crystal; system; functional; remark; nuclear quadrupole coupling constant C_Q of ⁷¹Ga [MHz]
amorphous indium-gallium oxide (1:2 In:Ga); Ga atom (bonded to 5 O at 1.83 to 2.21 Å), pristine structure from quench run 8; HSE06 on r²SCAN geometries; "such values missed their lab check; a learned potential made the glass"; 19.8